According to TASK, the (010) face of WYN3 (space group Pmc21) (5.9 Å thick film) has an E_vac − E_VBM of 5.29 eV. At the r2SCAN+SOC level, the (100) face of AgYCaS3 (space group P21/m) (21.9 Å thick film) shows an E_vac − E_VBM of 5.63 eV. At the r²SCAN level, the (11-20) face of GdNaSe2 (space group R-3m) (6.2 Å thick film) shows an E_vac − E_VBM of 4.51 eV. According to HSE12, a sheet of SnTeS4 (space group C2/m) (1 layer) has an E_vac − E_VBM of 6.39 eV. According to HSE06@PBE, the (111) face of antifluorite magnesium germanide (7.4 Å thick film) has an E_vac − E_VBM of 3.61 eV. According to PBEsol, the (100) face of AuCs2H5 (space group I4mm) (12.4 Å thick film) has an E_vac − E_VBM of 3.13 eV. At the r2SCAN+D3(BJ)-ATM level, the (110) face of RuTlCs2F6 (space group Fm-3m) (6.5 Å thick film) shows an E_vac − E_VBM of 3.87 eV. At the r²SCAN level, the (010) face of LiPoO2Br (space group P21/m) (8.2 Å thick film) shows an E_vac − E_VBM of 6.65 eV. According to rSCAN, the (010) face of ZnBeTe2 (space group Pna21) (8.2 Å thick film) has an E_vac − E_VBM of 5.74 eV. According to r²SCAN, the (001) surface of CaScAuTe3 (space group P21/m) (9.6 Å film) has an E_vac − E_VBM of 4.86 eV. At the r²SCAN level, the (100) face of ReCs2FBr5 (space group I4mm) (14.9 Å thick film) (remark: not the ground state) shows an E_vac − E_VBM of 5.90 eV. At the HSEsol level, the (100) face of aluminum oxide (space group Cmc21) (19.4 Å thick film) shows an E_vac − E_VBM of 9.82 eV.